Calculated properties

orthorhombic chromium antimony triselenide (CrSbSe3) [#62]; r2SCAN+rVV10; E_hull: 0.0 meV per atom; E_coh: 3.52 eV atom⁻¹; crystal density: 5.80 g/cm3; energy of formation including the spin-orbit interaction: -0.581 eV atom⁻¹
monoclinic InAlS2 [#12]; r2SCAN+rVV10; E_hull: 78 meV per atom; E_coh: 4.07 eV atom⁻¹; crystal density: 3.53 g/cm3